DFT results

Q: What does hybrid DFT (HSE06) give for Te on P's site next to interstitial H in zinc-blende GaP (space group F-43m) (charge +1, spin 1/2, about Cs symmetry, nucleus: P with 4 Ga at 2.36 to 2.37 Å, 2.36 Å from the atom with the most spin, mean of 2 alike) (remark: this charge is never the stable one; the isotropic part lacks core polarization)?
A: The ³¹P Fermi contact hyperfine constant is 65.5 MHz and the ³¹P dipolar HFC A_dip (A∥ = A_iso + 2A_dip) is 11.0 MHz.

Task: estimate the r2SCAN on HSE06 geometries result for Bi on Ge's site next to P on Ge's site in diamond-cubic Ge (space group Fd-3m) (at the measured lattice, charge +1, spin 1/2, about Cs symmetry, nucleus: P with 3 Ge at 2.37 to 2.38 Å and 1 Bi at 2.76 Å, part of the defect and with the most spin) (remark: this charge is never the stable one; the isotropic part lacks core polarization).
Answer: ³¹P Fermi contact hyperfine constant 494 MHz and ³¹P dipolar HFC A_dip (A∥ = A_iso + 2A_dip) 74.7 MHz

Q: What does DD-PBE0 on HSE06 geometries give for the Mg-P pair (Mg_In–P_In) in zinc-blende indium monophosphide (charge 0, spin 1/2, about C1 symmetry, nucleus: P with 3 P at 2.23 to 2.27 Å, part of the defect, 2.64 Å from the atom with the most spin) (remark: the isotropic part lacks core polarization)?
A: The ³¹P Fermi contact hyperfine constant is 2090 MHz and the ³¹P dipolar HFC A_dip (A∥ = A_iso + 2A_dip) is 32.8 MHz.

Task: estimate the PBEsol on HSE06 geometries result for the F-P pair (F_O–P_Si) in zirconium(IV) silicate (space group I4_1/amd) (charge -1, spin 1/2, about C1 symmetry, nucleus: P with 3 O at 1.62 to 1.65 Å, part of the defect, 3.06 Å from the atom with the most spin) (remark: this charge is never the stable one; the isotropic part lacks core polarization; in a test radical the isotropic part was over 25% off the all-electron value).
Answer: ³¹P Fermi contact hyperfine constant 240 MHz and ³¹P dipolar HFC A_dip (A∥ = A_iso + 2A_dip) 10.4 MHz